We ran r2SCAN on hexagonal Ti6BeGa2 (P-62m) and found that its cell volume per atom is 15.8 Å3/atom.